[ωB97M-V//ωB97X-D3(BJ)] the gas-phase dissociation ClF5⁻ → ClF4⁻ + F (remark: not checked against measurements): dissociation energy (T = 0 K) = 0.50 eV